Calculated properties

Compound, Symmetry, System, Method, Computed gap between filled and empty levels [eV]
Ge3Si4, Cm, "P substituting for Si (site 3 of 8), 12.5% P", GFN1-xTB (tight binding), 0.000